First-principles data

[r2SCAN on r2SCAN+rVV10 geometries] am-HfO2 with a surface OH concentration of 6.7 per nm², adsorbed product of the step O-H* + MoO2Cl2 → O-MoO2Cl* + HCl, coverage 0.84 per nm² (remark: one small patch, and a learned potential made the glass; the product may have lower forms): vacuum-level shift upon adsorption (vs. the adsorbate-free surface) = 1.04 eV